Within r2SCAN, Mg4Cu2Zn (R-3m, No. 166) is found to have a formation energy from the elements of -0.03 eV atom⁻¹.